Computed values

Si: the Si(001) surface with 1 Al, 2 O and 1 H added, structure 95a7ea | PBEsol | energy from the start 0.88 eV